Relaxed structures from a DFT study of interstitial N at the perfect basal screw dislocation in GaN (P63mc)

They can include metastable forms and reference structures, such as a clean host or a free molecule. Learned potentials proposed many of the starting structures, and made any amorphous part.

The defect in the dipole's cell (Ga288N289, net moment 1 μB), relaxed in r2SCAN:
577
Lattice="16.6421 -15.5336 1.5917 16.5744 15.5336 -1.592 0 0 12.7345" pbc="T T T"
N 23.271 7.438 -0.704
Ga 10.366 8.08 -0.605
N 21.435 4.864 -0.467
N 12.208 7.451 -0.46
Ga 21.436 8.09 -0.536
N 21.437 10.043 -0.493
Ga 12.219 5.501 -0.424
Ga 17.74 5.507 -0.366
N 17.738 7.457 -0.42
Ga 15.898 8.092 -0.394
N 15.899 10.042 -0.363
Ga 12.206 10.667 -0.428
Ga 17.738 10.68 -0.375
N 15.904 4.866 -0.34
N 17.735 12.63 -0.277
N 12.205 2.266 -0.214
N 17.729 2.274 -0.231
Ga 15.894 2.915 -0.203
Ga 15.898 13.269 -0.216
Ga 17.751 0.325 -0.019
Ga 23.134 0.313 0.046
Ga 31.64 0.327 0.031
N 15.923 -0.317 0.06
N 29.829 -0.329 0.08
Ga 12.24 0.32 0.145
Ga 15.922 -2.267 0.238
Ga 26.011 0.239 0.228
N 3.87 2.277 0.233
Ga 21.423 -2.294 0.295
Ga 29.761 2.914 0.321
N 12.241 -2.919 0.361
N 10.432 -0.321 0.358
Ga 10.411 -2.266 0.518
N 26.014 2.219 0.495
Ga 23.28 -4.898 0.621
N 23.234 -2.962 0.552
Ga 7.611 2.905 0.563
N 7.612 4.856 0.609
N 10.4 -5.5 0.651
Ga 26.049 5.48 0.669
Ga 6.701 -4.846 0.935
N 24.211 4.836 0.93
Ga 24.202 8.085 0.87
N 27.012 -5.504 0.996
N 6.69 -2.891 0.968
Ga 24.204 2.879 0.954
Ga 9.443 5.489 0.966
N 9.429 7.441 0.967
Ga 20.503 5.508 1.128
N 20.502 7.457 1.066
Ga 13.134 8.089 1.142
Ga 20.505 10.679 1.118
Ga 4.856 -2.27 1.195
N 9.396 2.251 1.23
N 13.145 4.863 1.189
N 18.663 4.871 1.228
Ga 14.981 5.504 1.242
N 14.975 7.454 1.196
Ga 18.663 8.093 1.166
N 13.136 10.038 1.164
N 18.665 10.044 1.204
Ga 14.973 10.678 1.234
N 28.849 -2.919 1.325
Ga 27.025 -2.264 1.267
Ga 6.649 0.354 1.335
N 20.473 2.27 1.254
Ga 18.645 2.921 1.342
Ga 18.662 13.268 1.321
N 4.846 -0.319 1.424
N 14.97 2.272 1.405
Ga 13.135 2.914 1.368
N 14.97 12.628 1.358
Ga 20.449 0.326 1.541
N 18.639 -0.322 1.603
N 24.195 -0.345 1.566
N 32.557 -0.32 1.595
Ga 1.163 0.33 1.557
Ga 14.995 0.322 1.641
N 13.173 -0.321 1.748
Ga 28.838 0.316 1.681
N 15.023 -13.257 1.811
Ga 18.688 -12.612 1.796
Ga 18.664 -2.271 1.817
N 27.028 -0.352 1.77
N 18.696 -10.663 1.934
N 15 -2.91 1.851
N 20.491 -2.919 1.891
Ga 13.165 -2.271 1.922
Ga 9.448 0.321 1.944
N 28.817 2.269 1.901
Ga 4.8 2.926 1.861
N 13.181 -10.671 2.048
Ga 15.015 -10.03 1.962
Ga 20.533 -10.027 2.004
N 15.005 -8.08 1.998
Ga 18.686 -7.444 1.996
N 18.679 -5.496 1.956
Ga 15.002 -4.86 1.967
Ga 20.516 -4.867 2.011
N 6.598 2.247 2.034
N 20.526 -8.081 2.076
Ga 13.163 -7.452 2.076
N 13.166 -5.501 2.066
Ga 24.205 -2.242 2.125
Ga 26.968 2.862 2.084
N 24.235 -5.513 2.233
N 9.461 -2.904 2.154
N 26.981 4.827 2.229
Ga 6.662 5.488 2.192
N 9.463 -8.097 2.251
Ga 24.233 -7.461 2.289
Ga 9.47 -4.855 2.254
N 7.633 -5.493 2.502
Ga 7.641 -2.253 2.548
Ga 23.273 5.491 2.531
N 23.269 7.446 2.478
Ga 26.057 -4.852 2.57
N 23.214 2.269 2.613
N 10.387 4.854 2.596
Ga 10.363 8.091 2.574
Ga 21.433 8.091 2.646
N 21.427 4.877 2.716
N 12.205 7.454 2.724
N 21.436 10.044 2.69
N 3.923 -2.902 2.786
N 26.01 -2.904 2.754
N 7.695 -0.31 2.768
Ga 10.378 2.91 2.819
Ga 21.401 2.928 2.811
N 15.902 4.868 2.844
Ga 12.218 5.503 2.76
Ga 17.739 5.509 2.818
N 17.738 7.458 2.763
Ga 15.898 8.093 2.789
N 15.9 10.043 2.818
Ga 12.203 10.672 2.752
Ga 17.739 10.681 2.808
Ga 29.777 -2.26 2.95
N 17.736 12.631 2.905
Ga 23.189 0.335 3.023
N 12.206 2.265 2.97
N 17.723 2.277 2.958
Ga 15.889 2.918 2.983
Ga 15.901 13.27 2.962
N 2.092 -0.317 3.115
N 21.378 -0.328 3.142
Ga 3.911 0.341 3.068
N 29.785 -0.32 3.241
Ga 17.729 0.328 3.18
Ga 31.611 0.327 3.202
N 15.907 -0.318 3.251
Ga 12.241 0.319 3.329
N 17.771 -13.257 3.372
Ga 15.938 -12.616 3.411
N 17.747 -2.908 3.424
Ga 15.913 -2.268 3.427
N 3.871 2.277 3.417
N 15.938 -10.667 3.542
Ga 17.773 -10.026 3.531
Ga 17.758 -4.857 3.537
N 12.242 -2.918 3.545
Ga 21.423 -2.275 3.471
N 10.433 -0.321 3.542
Ga 25.989 0.288 3.521
Ga 29.745 2.912 3.492
N 21.462 -10.658 3.599
N 17.766 -8.078 3.585
Ga 15.925 -7.444 3.587
N 15.922 -5.495 3.563
N 21.446 -5.506 3.623
Ga 12.24 -10.046 3.655
N 12.233 -8.091 3.677
Ga 21.455 -7.452 3.679
Ga 12.239 -4.865 3.662
N 23.24 -2.923 3.689
Ga 10.412 -2.265 3.701
N 26.009 2.247 3.693
Ga 7.613 2.907 3.748
Ga 10.395 -7.451 3.825
N 10.401 -5.497 3.834
Ga 23.281 -4.862 3.782
N 7.614 4.857 3.794
Ga 26.05 5.486 3.844
N 23.295 -8.094 3.859
Ga 6.7 -4.846 4.117
Ga 24.196 2.91 4.127
N 24.211 4.861 4.112
Ga 9.443 5.496 4.148
N 9.428 7.45 4.147
Ga 24.203 8.09 4.051
N 27.007 -5.489 4.169
N 6.69 -2.891 4.151
Ga 20.501 5.514 4.313
N 20.501 7.463 4.251
Ga 13.135 8.091 4.324
Ga 18.662 8.096 4.35
N 13.138 10.04 4.343
Ga 20.505 10.682 4.301
Ga 4.856 -2.269 4.377
Ga 27.026 -2.249 4.438
N 9.396 2.25 4.414
N 20.472 2.281 4.439
N 13.144 4.865 4.373
N 18.663 4.875 4.413
Ga 14.98 5.506 4.427
N 14.975 7.456 4.379
N 18.665 10.046 4.387
Ga 14.977 10.678 4.416
N 28.848 -2.912 4.506
N 24.258 -0.335 4.54
Ga 6.649 0.355 4.518
Ga 18.644 2.925 4.528
N 14.98 12.628 4.538
Ga 18.662 13.269 4.503
N 4.846 -0.319 4.607
N 14.968 2.274 4.591
Ga 13.134 2.916 4.553
Ga 1.161 0.331 4.732
Ga 20.469 0.336 4.706
N 18.651 -0.316 4.785
N 32.553 -0.316 4.76
Ga 14.99 0.324 4.832
N 13.17 -0.321 4.936
Ga 28.856 0.327 4.873
N 15.009 -13.257 4.99
Ga 18.689 -12.611 4.979
N 14.998 -2.91 5.04
Ga 18.669 -2.267 5.001
N 27.055 -0.338 4.999
Ga 4.801 2.929 5.044
N 18.698 -10.661 5.117
Ga 15.011 -10.03 5.143
N 18.682 -5.493 5.14
N 20.498 -2.909 5.074
Ga 13.164 -2.27 5.108
Ga 9.448 0.321 5.128
N 28.822 2.279 5.087
N 13.175 -10.672 5.227
Ga 20.534 -10.023 5.188
N 15.003 -8.08 5.182
Ga 18.688 -7.441 5.179
N 13.165 -5.501 5.25
Ga 15 -4.86 5.153
Ga 20.52 -4.858 5.192
N 6.598 2.248 5.218
N 20.527 -8.076 5.261
Ga 13.161 -7.451 5.257
N 9.461 -2.902 5.337
Ga 24.228 -2.245 5.253
Ga 26.98 2.89 5.268
N 9.464 -8.091 5.432
N 24.234 -5.495 5.405
Ga 9.47 -4.852 5.437
N 26.985 4.846 5.409
Ga 6.664 5.495 5.374
Ga 24.232 -7.446 5.467
N 7.633 -5.489 5.686
Ga 26.06 -4.843 5.747
Ga 7.64 -2.253 5.732
Ga 23.274 5.507 5.714
N 23.269 7.458 5.662
N 23.236 2.281 5.772
N 10.387 4.857 5.778
Ga 10.364 8.097 5.755
Ga 21.432 8.098 5.83
N 26.02 -2.892 5.926
N 21.433 4.88 5.899
Ga 12.218 5.506 5.943
N 12.205 7.457 5.906
N 17.739 7.46 5.948
N 21.435 10.049 5.874
Ga 12.211 10.672 5.933
N 3.923 -2.9 5.969
N 7.694 -0.309 5.951
Ga 10.377 2.912 6.003
Ga 21.413 2.931 5.988
N 15.903 4.869 6.028
Ga 17.74 5.51 6.003
Ga 15.899 8.093 5.973
N 15.902 10.043 6.002
Ga 17.74 10.682 5.992
Ga 29.792 -2.26 6.126
Ga 23.249 0.342 6.054
N 17.725 2.278 6.143
N 17.739 12.632 6.088
Ga 15.904 13.271 6.147
Ga 3.91 0.342 6.249
N 12.205 2.267 6.155
Ga 15.891 2.919 6.167
N 2.09 -0.315 6.293
N 21.431 -0.313 6.291
N 15.916 -0.316 6.436
N 29.826 -0.319 6.409
Ga 17.739 0.33 6.363
Ga 31.641 0.332 6.377
Ga 12.239 0.321 6.515
N 17.768 -13.255 6.552
Ga 15.936 -12.613 6.587
N 17.755 -2.904 6.61
Ga 15.919 -2.267 6.612
Ga 21.445 -2.262 6.643
N 3.87 2.278 6.598
N 15.938 -10.664 6.722
Ga 17.774 -10.023 6.713
N 15.926 -5.492 6.747
Ga 17.763 -4.854 6.721
N 12.241 -2.917 6.73
N 10.431 -0.321 6.728
Ga 26.046 0.319 6.719
Ga 29.76 2.926 6.671
N 21.464 -10.654 6.782
Ga 12.244 -10.037 6.836
N 17.768 -8.074 6.769
Ga 15.927 -7.442 6.769
N 21.453 -5.495 6.805
Ga 12.239 -4.863 6.846
N 12.235 -8.084 6.86
Ga 21.458 -7.443 6.861
N 23.265 -2.901 6.858
Ga 10.411 -2.265 6.886
N 26.033 2.274 6.881
Ga 7.612 2.908 6.93
N 23.298 -8.084 7.041
Ga 10.396 -7.445 7.006
N 10.4 -5.493 7.017
Ga 23.288 -4.845 6.957
N 7.613 4.859 6.976
Ga 26.054 5.505 7.024
Ga 24.202 8.091 7.239
N 27.01 -5.481 7.347
Ga 6.7 -4.845 7.302
N 6.69 -2.889 7.335
Ga 24.216 2.933 7.288
N 24.219 4.876 7.288
Ga 9.442 5.498 7.33
N 9.427 7.453 7.327
N 20.503 7.465 7.435
Ga 20.504 5.518 7.495
Ga 13.136 8.09 7.507
Ga 18.663 8.097 7.535
N 13.141 10.039 7.525
Ga 20.505 10.681 7.487
Ga 4.855 -2.269 7.561
Ga 27.055 -2.252 7.603
N 24.291 -0.314 7.581
N 9.395 2.252 7.598
N 20.484 2.282 7.616
N 13.145 4.865 7.555
N 18.667 4.875 7.595
Ga 14.982 5.505 7.611
N 14.976 7.455 7.563
N 18.664 10.046 7.572
Ga 14.979 10.678 7.6
N 28.868 -2.913 7.684
Ga 6.648 0.355 7.701
Ga 13.135 2.916 7.736
Ga 18.651 2.925 7.709
N 14.984 12.627 7.723
Ga 18.662 13.269 7.689
N 4.844 -0.318 7.79
N 14.969 2.274 7.775
N 32.563 -0.315 7.944
Ga 1.169 0.332 7.916
Ga 20.497 0.338 7.865
N 18.68 -0.314 7.961
Ga 14.995 0.325 8.015
Ga 28.938 0.341 8.034
N 13.173 -0.32 8.119
N 27.151 -0.331 8.129
N 15.019 -13.253 8.172
Ga 18.689 -12.609 8.16
N 15 -2.909 8.223
Ga 18.687 -2.265 8.183
Ga 4.8 2.929 8.226
N 18.699 -10.659 8.299
Ga 15.016 -10.025 8.325
N 18.692 -5.486 8.323
Ga 15.002 -4.858 8.336
N 20.526 -2.894 8.259
Ga 13.165 -2.27 8.292
Ga 9.446 0.322 8.312
N 28.843 2.288 8.268
N 13.18 -10.662 8.408
Ga 20.535 -10.018 8.37
N 15.006 -8.076 8.365
N 20.531 -8.07 8.443
Ga 13.164 -7.446 8.44
Ga 18.692 -7.436 8.362
N 13.166 -5.497 8.433
Ga 20.53 -4.847 8.374
Ga 24.268 -2.216 8.42
N 6.597 2.249 8.4
Ga 27.009 2.934 8.444
N 9.46 -2.903 8.522
N 9.466 -8.079 8.614
Ga 24.233 -7.436 8.65
N 24.239 -5.478 8.587
Ga 9.47 -4.854 8.623
N 26.993 4.873 8.589
Ga 6.663 5.495 8.556
N 23.273 7.444 8.85
N 7.632 -5.488 8.871
Ga 26.069 -4.833 8.926
Ga 7.64 -2.253 8.916
N 23.244 2.333 8.924
Ga 23.284 5.487 8.908
Ga 10.366 8.089 8.934
N 10.386 4.858 8.961
Ga 21.436 8.091 9.016
N 26.042 -2.877 9.094
N 7.693 -0.309 9.135
Ga 23.238 0.42 9.06
N 21.432 4.887 9.084
Ga 12.219 5.504 9.126
N 12.207 7.455 9.089
N 17.739 7.459 9.131
N 21.436 10.044 9.059
Ga 12.214 10.669 9.116
N 3.923 -2.9 9.154
Ga 10.377 2.913 9.185
Ga 21.409 2.945 9.169
N 15.905 4.867 9.212
Ga 17.743 5.509 9.186
Ga 15.899 8.092 9.157
N 15.9 10.042 9.187
Ga 17.739 10.681 9.177
Ga 29.796 -2.258 9.317
N 12.204 2.267 9.337
N 17.731 2.277 9.323
Ga 15.895 2.917 9.35
N 17.737 12.631 9.274
Ga 15.901 13.269 9.336
Ga 3.91 0.341 9.434
N 2.09 -0.315 9.481
N 21.482 -0.299 9.466
Ga 17.755 0.329 9.541
N 15.927 -0.315 9.616
N 29.845 -0.318 9.599
Ga 31.655 0.332 9.568
N 17.772 -13.254 9.735
Ga 12.239 0.321 9.697
Ga 15.941 -12.611 9.772
N 17.76 -2.902 9.787
Ga 15.924 -2.266 9.792
Ga 21.477 -2.25 9.834
Ga 26.335 0.367 9.779
N 3.87 2.278 9.782
N 15.939 -10.662 9.906
Ga 17.775 -10.022 9.896
N 17.769 -8.073 9.949
N 15.928 -5.491 9.93
Ga 17.765 -4.852 9.903
N 12.24 -2.918 9.913
N 10.431 -0.321 9.91
Ga 29.766 2.924 9.865
N 21.464 -10.655 9.963
Ga 12.255 -10.026 10.022
N 12.239 -8.078 10.044
Ga 15.928 -7.44 9.953
Ga 21.464 -7.439 10.043
N 21.469 -5.484 9.986
Ga 12.239 -4.865 10.03
Ga 23.301 -4.83 10.141
N 23.317 -2.848 10.07
Ga 10.411 -2.265 10.069
N 26.089 2.297 10.053
Ga 7.611 2.907 10.113
N 23.3 -8.084 10.22
Ga 10.396 -7.45 10.196
N 10.4 -5.497 10.203
N 7.613 4.858 10.159
Ga 26.052 5.476 10.222
N 24.554 -0.112 10.345
Ga 24.204 8.086 10.423
N 27.014 -5.491 10.523
Ga 6.7 -4.845 10.487
N 6.689 -2.89 10.519
Ga 24.225 2.849 10.503
N 24.217 4.82 10.486
Ga 9.442 5.497 10.514
N 9.429 7.452 10.512
N 20.503 7.46 10.62
Ga 4.855 -2.269 10.746
N 13.146 4.863 10.738
Ga 20.505 5.512 10.684
N 14.975 7.454 10.746
Ga 13.134 8.088 10.693
Ga 18.663 8.095 10.718
N 13.136 10.037 10.714
Ga 20.505 10.679 10.67
Ga 27.05 -2.249 10.801
N 9.395 2.251 10.78
N 20.491 2.279 10.794
N 18.667 4.871 10.78
Ga 14.982 5.504 10.793
N 18.665 10.044 10.756
Ga 14.974 10.677 10.785
N 28.867 -2.921 10.868
Ga 6.647 0.355 10.885
Ga 13.135 2.915 10.918
Ga 18.655 2.92 10.893
N 14.975 12.625 10.909
Ga 18.661 13.268 10.874
N 4.844 -0.319 10.975
N 14.97 2.273 10.956
N 18.695 -0.312 11.137
N 32.56 -0.317 11.142
Ga 1.167 0.331 11.106
Ga 20.528 0.338 11.051
Ga 14.996 0.323 11.193
Ga 28.945 0.328 11.245
Ga 18.689 -12.61 11.345
N 27.183 -0.355 11.32
N 13.174 -0.321 11.3
N 15.027 -13.252 11.358
N 15.001 -2.909 11.403
N 20.524 -2.906 11.423
Ga 18.689 -2.264 11.36
Ga 4.8 2.928 11.411
N 18.698 -10.66 11.483
Ga 15.017 -10.027 11.511
N 15.007 -8.077 11.548
Ga 18.691 -7.44 11.544
N 18.691 -5.49 11.504
Ga 15.003 -4.858 11.518
Ga 13.165 -2.271 11.474
Ga 9.446 0.321 11.495
N 28.851 2.278 11.459
N 13.181 -10.663 11.595
Ga 20.534 -10.022 11.551
N 20.53 -8.075 11.62
Ga 13.165 -7.447 11.627
N 13.167 -5.498 11.617
Ga 20.53 -4.859 11.554
N 24.464 -0.45 11.639
N 6.597 2.248 11.584
N 9.46 -2.904 11.705
Ga 27.007 2.892 11.661
Ga 6.662 5.491 11.74
N 9.463 -8.098 11.802
Ga 24.232 -7.445 11.831
N 24.239 -5.485 11.776
Ga 9.47 -4.854 11.806
Ga 24.257 -2.429 11.763
N 26.993 4.846 11.789
N 7.633 -5.492 12.055
Ga 26.09 -4.885 12.12
Ga 7.64 -2.253 12.1
N 10.387 4.855 12.144
Ga 23.281 5.481 12.084
N 23.225 2.203 12.171
N 3.922 -2.902 12.338
N 26.072 -2.946 12.299
N 7.693 -0.309 12.319
Ga 10.378 2.91 12.368
Ga 21.416 2.914 12.361
Ga 29.783 -2.265 12.505
Ga 3.91 0.341 12.619
N 2.09 -0.317 12.669
N 21.36 -0.348 12.705
N 17.773 -13.256 12.921
Ga 15.941 -12.614 12.961
N 17.758 -2.906 12.963
N 15.939 -10.665 13.092
N 21.462 -10.656 13.147
Ga 17.775 -10.025 13.08
N 17.768 -8.077 13.133
Ga 15.928 -7.442 13.137
N 15.927 -5.493 13.112
Ga 17.764 -4.856 13.084
Ga 12.251 -10.038 13.21
N 12.237 -8.086 13.228
Ga 21.452 -7.457 13.228
N 21.442 -5.511 13.174
Ga 12.239 -4.866 13.214
N 23.297 -8.089 13.404
Ga 10.395 -7.455 13.378
